Calculated properties

With SG4, we obtain for Zn₃CdHg₂Se₄Te₂ (Cm) (remark: doubtful: it includes the strain energy of another functional's geometry) a mixing energy relative to Cd₂HgSe₂Te and Zn₂HgSe₂Te in the P3m1 structure of 7.646 meV/atom.
Calculations on Ta₄Ge₃Sn (Pm) with optB88-vdW yield a heat of formation of 0.19 eV per atom.
With GGA-PBEsol, we obtain for Pd₆In₃HfGa₂ (Cmmm) a near-Fermi-level density of states (DOS, window half-width ≈ 0.4 eV) of 0.342 states/eV per atom, a shear modulus (VRH average) of 34.44 GPa, a VRH-averaged elastic modulus E of 95.81 GPa, a highest Gamma-point phonon wavenumber of the calculated cell of 195.3 cm-1, a mixing energy relative to Pd₂InHf and Pd₂InGa in the P4/mmm structure of -19.73 meV/atom and a νH of 0.391.
Calculations on Ti₄SiCN₂ (Pmm2) with GGA-PBEsol yield a volume per atom of 12.7 Å³/atom.
Calculations on NbIrGe (P6̄m2) with GGA-PBEsol yield a bulk resistivity × MFP, directional mean of 20.95 10⁻¹⁶ Ω m², a product of resistivity and electron mean free path in the ab plane of 20.06 10⁻¹⁶ Ω m², a ρ0λ along c of 22.99 10⁻¹⁶ Ω m², a νH of 0.310, a longitudinal acoustic velocity (polycrystalline average) of 5.440 km/s and a polycrystalline shear wave velocity of 2.854 km/s.
With PET-MAD-S 1.6 (machine-learned potential), we obtain for Ta₅TiN₆ (Imm2) a bulk modulus of 275 GPa.
Calculations on RbHgScF₆ (P312) (+1.2% axial strain in the [112̄0] direction) with r²SCAN yield a static dielectric constant ε0 of 7.6.
Calculations on TaWGeSi₃ (P4mm) ((100) biaxial strain, ε = +0.8%) with PET-MAD-S 1.6 (machine-learned potential) yield a strain energy of 2.357 meV/atom and a ⟨σ∥⟩ (tension positive) of 3.206 GPa.
Calculations on TaVN (P31m) with rSCAN yield a near-Fermi-level density of states (DOS, window half-width ≈ 0.2 eV) of 0.399 states/eV per atom.
With GGA-PBEsol, we obtain for Be₂Ge₂P₃Sb (C2) (remark: doubtful) a static dielectric constant ε0 of 14.1.
As measured, unstrained CaSiO3 (perovskite, Pm-3m) has a density of 4.23 g/cm³ (298 K). Calculations on cubic CaSiO3 perovskite (Pm-3m) (-1% uniaxial strain along [001]) with r²SCAN yield a mass density of 4.253 g/cm^3, a mean nearest-neighbour distance of 1.927 Å, a minimum distance from Ca to its nearest neighbors of 2.516 Å, a longest Ca bond length in the first coordination shell of 2.533 Å and a ⟨ε⊥⟩ of 0.310 %.
With DFT-LDA, we obtain for Ca₂MgAu (Cmmm) a volume per atom of 24.8 Å³/atom.